Calculated properties

LaTi2NiPd (I4mm, No. 107) by HSE06 => ΔH_f -0.34 eV atom⁻¹